First-principles data

cobalt metal (Co) [Fm-3m, cubic], free-standing 0.87 nm diameter [110] nanowire, longitudinal transport at 300 K, 14 atoms per period
functional: RPBE on rescaled PBEsol geometries
remark: not checked against measurements; a lower magnetic state may have been missed
ballistic electrical conductance for a chemical potential shift of -0.2 eV: 12.4 G₀
ballistic electrical conductance for a chemical potential shift of -0.1 eV: 11.6 G₀
ballistic electrical conductance for a chemical potential shift of +0.1 eV: 10.1 G₀
ballistic electrical conductance for a chemical potential shift of +0.2 eV: 11.1 G₀